Calculated properties

compound	system	method	remark	electron-impact total ionization cross section (TICS) at 200 eV [Å²]	electron-impact total ionization cross section (TICS) at 500 eV [Å²]	electron-impact total ionization cross section (TICS) at 1000 eV [Å²]
gaseous Ni(allyl)	name: (allyl)nickel	binary-encounter-Bethe (BEB) theory on Hartree-Fock orbitals with an ωB97M-V threshold	not checked against measurements; its ionization threshold is unsure	9.09	5.79	3.66
gaseous SiF2Cl2	name: dichlorodifluorosilane	binary-encounter-Bethe (BEB) theory on G0W0 levels//ωB97X-D3(BJ)	not checked against measurements	8.61	5.25	3.23
gaseous AsO2F	name: fluorodioxoarsenic	binary-encounter-Bethe (BEB) theory on G0W0 levels//ωB97X-D3(BJ)	not checked against measurements	6.06	3.84	2.40
gaseous MnO3	name: manganese trioxide	binary-encounter-Bethe (BEB) theory on G0W0 levels//ωB97X-D3(BJ)	not checked against measurements	6.83	4.48	2.85
gaseous GaHF2	name: difluorohydridogallium	binary-encounter-Bethe (BEB) theory on G0W0 levels//ωB97X-D3(BJ)	not checked against measurements	5.19	3.57	2.35
gaseous TaF2Cl3	name: trichlorodifluorotantalum	binary-encounter-Bethe (BEB) theory on G0W0 levels//ωB97X-D3(BJ)	not checked against measurements	12.6	7.64	4.69
gaseous C4F10	name: decafluorobutane	binary-encounter-Bethe (BEB) theory on G0W0 levels//ωB97X-D3(BJ)	not checked against measurements	15.7	10.6	6.83
gaseous IF5	name: iodine pentafluoride	binary-encounter-Bethe (BEB) theory on G0W0 levels//ωB97X-D3(BJ)	not checked against measurements	8.72	5.77	3.67
gaseous OH	name: hydroxyl radical	binary-encounter-Bethe (BEB) theory on G0W0 levels//ωB97X-D3(BJ)	not checked against measurements	1.74	1.11	0.691
gaseous ReO2F3	name: trifluorodioxorhenium	binary-encounter-Bethe (BEB) theory on G0W0 levels//ωB97X-D3(BJ)	not checked against measurements	9.33	6.14	3.90
gaseous BF2(OH)	name: difluoro(hydroxy)borane	binary-encounter-Bethe (BEB) theory on G0W0 levels//ωB97X-D3(BJ)	not checked against measurements	5.04	3.32	2.11